Computed values

## cubic TiAl28 (I-43m, cubic)
r²SCAN results
average net Bader charge per Ti atom: 1.10 e
average net Bader charge per Al atom: -0.04 e

## ZrTaB3 (Cmcm)
r²SCAN results
average net Bader charge per Zr atom: 1.67 e
average net Bader charge per Ta atom: 1.14 e
average net Bader charge per B atom: -0.94 e

## orthorhombic BaTbMn2O6 (Cmmm, orthorhombic)
r²SCAN+U results
average net Bader charge per Ba atom: 1.56 e
average net Bader charge per Tb atom: 2.23 e
average net Bader charge per Mn atom: 1.89 e
average net Bader charge per O atom: -1.26 e

## cubic GdNiBi (F-43m, cubic)
r²SCAN results
average net Bader charge per Gd atom: 1.46 e
average net Bader charge per Ni atom: -0.71 e
average net Bader charge per Bi atom: -0.74 e

## Sc5Au4Ga (P4/mmm)
r²SCAN results
average net Bader charge per Sc atom: 1.61 e
average net Bader charge per Au atom: -1.67 e
average net Bader charge per Ga atom: -1.35 e

## triclinic Sn(SCN)2 (P-1, triclinic)
r²SCAN+rVV10 results
average net Bader charge per Sn atom: 1.36 e
average net Bader charge per C atom: 0.55 e
average net Bader charge per N atom: -1.46 e
average net Bader charge per S atom: 0.23 e

## tetragonal Pd2AgZn9 (P4/mmm, tetragonal)
r²SCAN results
average net Bader charge per Pd atom: -0.65 e
average net Bader charge per Ag atom: -0.37 e
average net Bader charge per Zn atom: 0.19 e

## tetragonal PbAcCu2F8 (I-4, tetragonal)
r²SCAN+U results
average net Bader charge per Pb atom: 1.64 e
average net Bader charge per Cu atom: 1.12 e
average net Bader charge per Ac atom: 2.50 e
average net Bader charge per F atom: -0.80 e

## Y3Rh2 (P4/mbm)
r²SCAN results
average net Bader charge per Y atom: 1.37 e
average net Bader charge per Rh atom: -2.05 e

## orthorhombic Pt3Cu2Ga (Cmmm, orthorhombic)
r²SCAN results
average net Bader charge per Pt atom: -0.56 e
average net Bader charge per Cu atom: 0.38 e
average net Bader charge per Ga atom: 0.93 e

## tetragonal YCu8Zn4 (I4/mmm, tetragonal)
r²SCAN results
average net Bader charge per Y atom: 1.76 e
average net Bader charge per Cu atom: -0.21 e
average net Bader charge per Zn atom: -0.02 e

## NASICON-type Ti4Sn(PO4)6
r²SCAN results
average net Bader charge per Ti atom: 2.47 e
average net Bader charge per Sn atom: 1.61 e
average net Bader charge per P atom: 3.91 e
average net Bader charge per O atom: -1.46 e

## PrNHCl (P63mc)
r²SCAN results
average net Bader charge per Pr atom: 2.07 e
average net Bader charge per N atom: -1.62 e
average net Bader charge per H atom: 0.35 e
average net Bader charge per Cl atom: -0.80 e

## tetragonal Ca5Rh2Ag (I4/mcm, tetragonal)
r²SCAN results
average net Bader charge per Ca atom: 1.23 e
average net Bader charge per Rh atom: -2.13 e
average net Bader charge per Ag atom: -1.88 e

## monoclinic Sr3B2S6 (C2/m, monoclinic)
r²SCAN results
average net Bader charge per Sr atom: 1.58 e
average net Bader charge per B atom: 1.74 e
average net Bader charge per S atom: -1.37 e

## orthorhombic CdPH (Ama2, orthorhombic)
r²SCAN results
average net Bader charge per Cd atom: 0.69 e
average net Bader charge per P atom: -0.17 e
average net Bader charge per H atom: -0.51 e